Ge₇Si [No. 115], +3% uniaxial strain along [001]; GFN1-xTB (tight binding); cell volume per atom: 24.3 Å3/atom
C14H12Cl6Si2 [P-1], +0.5% biaxial strain in the (001) plane; B3LYP; calculated E_g^dir: 5.629 eV
rhombohedral S [No. 148]; DD-r²SCANH; calculated E_g^dir: 4.202 eV; median photon energy hν for optical transitions: 8.272 eV
barium calcium oxide (BaCa₃O₄) [No. 221], on the lattice of SrCa3O4; HSE06; calculated electronic band gap: 3.49 eV
AlAs₂In₅P₄ [No. 1], -0.5% biaxial strain in the (010) plane; PBEsol; calculated electronic band gap: 0.70 eV
cubic BN, -1% biaxial strain in the (111) plane; GW (G0W0@PBE); calculated electronic band gap: 6.13 eV [experiment: unstrained BN (cubic (zincblende), F-43m): band gap = 6.0 eV (indirect)]
CdH₁₂O₉Te [No. 146], at 4.5 GPa; r2SCAN; cell volume per atom: 8.5 Å3/atom
lanthanum copper selenide (LaCuSe₃) [No. 167]; MACE-MPA-0 (machine-learned potential); bulk modulus K: 75 GPa